Computed values

| Compound | Case | Functional | Remark | Result |
|---|---|---|---|---|
| clean Mo(110) | reaction MoCp2H2 → MoH(C5H5)2* + H* (MoCp2H2 = bis(cyclopentadienyl)dihydridomolybdenum), lateral cell area: 1.12 nm² | r²SCAN+rVV10 | the saddle may be that of another motion | Bader charge of the reacting H atom at the transition state -0.46 e |
| bare W(110) | reaction Hf(MeCp)2Me(OMe) → C14H19HfO* + H* (by C-H scission; Hf(MeCp)2Me(OMe) = methoxo(methyl)bis(methylcyclopentadienyl)hafnium) at a full inhibitor layer of acetic acid (bound by AcOH → C2H3O2* + ½ H2; 7.4 per nm²), 1.48 nm² cell | r²SCAN+rVV10 | not checked against measurements; from a constrained structure, not a true saddle; the inhibitors move aside, over an unknown barrier | transition-state energy (relative to the separated reactants) 4.16 eV; activation barrier (from the adsorbed state) 4.81 eV; shift of the transition-state energy by the inhibitor (inhibited less uninhibited surface, each at its best site) 7.10 eV |